First-principles data

orthorhombic Sr₃ZnIn(001) (Cmcm, No. 63), 8.5-Å-thick slab by r2SCAN meta-GGA -> surface energy σ 0.5 J/m2
La3Pd2Ag (R-3c), (11-20) surface, 11.5 Å film by HSE06 hybrid DFT (remark: doubtful: it includes the strain energy of another functional's geometry) -> surface energy σ 0.8 J/m2
tetragonal K₄AgCl₅(110) (I4, No. 79), 13.5-Å-thick slab by r2SCAN+D3(BJ) (remark: doubtful: it includes the strain energy of another functional's geometry) -> surface energy σ 0.3 J/m2
tetragonal RuPtNi₃Al₅(110) (P4mm, No. 99), 4.2-Å-thick slab by r2SCAN meta-GGA -> surface energy σ 1.8 J/m2
Zr2Pd2AlSb (I-42d), (110) surface, 6.6 Å film by DFT (PBEsol) -> surface energy σ 1.8 J/m2
tetragonal Hf₂Ti₃CN₄(110) (I4mm, No. 107), 8.7-Å-thick slab by HSE06 hybrid DFT (remark: doubtful: it includes the strain energy of another functional's geometry) -> surface energy σ 1.4 J/m2
PbSeO4 (P21/c), (001) surface, 7.0 Å film by HSE06 hybrid DFT -> surface energy σ 0.2 J/m2
tetragonal zinc diarsenide(001) (P4₃2₁2, No. 96), 14.5-Å-thick slab by PBEsol+U (remark: doubtful: it includes the strain energy of another functional's geometry) -> surface energy σ 0.4 J/m2
cubic Y₂ZnAl(110) (Fm3̄m, No. 225), 7.5-Å-thick slab by HSE06 hybrid DFT (remark: doubtful: it includes the strain energy of another functional's geometry) -> surface energy σ 1.2 J/m2
AuZn5 (P-62m), (10-10) surface, 16.5 Å film by vdW-DF2 (remark: doubtful: it includes the strain energy of another functional's geometry) -> surface energy σ 0.5 J/m2
rhombohedral CaTaN₂(101̄0) (R3̄m, No. 166), 5.4-Å-thick slab by HSE06 hybrid DFT (remark: doubtful: it includes the strain energy of another functional's geometry) -> surface energy σ 1.9 J/m2
tetragonal Pt₄Ni(110) (I4/m, No. 87), 8.6-Å-thick slab by MEAM (force field) -> surface energy σ 2.5 J/m2
monoclinic Ca₂Pd₂Ge(010) (C2/c, No. 15), 11.2-Å-thick slab by r2SCAN+SOC (remark: doubtful: it includes the strain energy of another functional's geometry) -> surface energy σ 1.0 J/m2
orthorhombic RbCa₂Cl₅(100) (Immm, No. 71), 10.5-Å-thick slab by r2SCAN meta-GGA -> surface energy σ 0.3 J/m2
monoclinic HfNi₂Te₃(001) (C2/m, No. 12), 14.2-Å-thick slab by DFT (PBEsol) -> surface energy σ 0.5 J/m2
trigonal In₄PAsSb₂(112̄0) (P3m1, No. 156), 11.0-Å-thick slab by HSE06 hybrid DFT (remark: doubtful: it includes the strain energy of another functional's geometry) -> surface energy σ 0.3 J/m2
monoclinic InAlPSb(010) (Cc, No. 9), 4.2-Å-thick slab by HSE06 hybrid DFT -> surface energy σ 0.5 J/m2
tetragonal SrY₄In₅(110) (P4/mmm, No. 123), 5.3-Å-thick slab by HSE06 hybrid DFT (remark: doubtful: it includes the strain energy of another functional's geometry) -> surface energy σ 0.8 J/m2
B2 thorium monoantimonide(110), 13.5-Å-thick slab by r2SCAN meta-GGA -> surface energy σ 0.8 J/m2
tetragonal Al₂MoO₆(100) (P4₂/mnm, No. 136), 6.7-Å-thick slab by HSE06 hybrid DFT -> surface energy σ 1.1 J/m2
orthorhombic ScCoP(010) (Pnma, No. 62), 9.3-Å-thick slab by r2SCAN-L (remark: doubtful: it includes the strain energy of another functional's geometry) -> surface energy σ 2.0 J/m2
tetragonal FeCoNi(110) (P4/mmm, No. 123), 3.5-Å-thick slab by MACE-MPA-0 (machine-learned potential) -> surface energy σ 2.2 J/m2
tetragonal La₄PdZn(101) (P4/mcc, No. 124), 9.3-Å-thick slab by r2SCAN meta-GGA (remark: doubtful: it includes the strain energy of another functional's geometry) -> surface energy σ 0.7 J/m2
Ga6P5As (P31m), (10-10) surface, 17.4 Å film by PET-MAD-S 1.6+D3(BJ) (machine-learned potential) -> surface energy σ 0.9 J/m2